Within DFT-r2SCAN, NaGeO₆I (P312, no. 149) (-1% biaxial strain in the (0001) plane) is found to have a lowest optical phonon frequency at Γ (imaginary shown as negative) of 164.5 cm⁻¹.
wurtzite MgTe (-3% uniaxial strain along [11-20]) was studied in DFT-HSE06, where its lowest optical phonon frequency at Γ (imaginary shown as negative) equals 39.16 cm⁻¹.